With r2SCAN, we obtain for a titanium atom occupying a hafnium lattice site next to the nitrogen interstitial in monoclinic HfO2 [P2_1/c] (charge +1, C1 symmetry) an average distance between the defect N atom and 2 neighboring O atoms of 1.453 Å and a net μ_spin of 0 μ_B.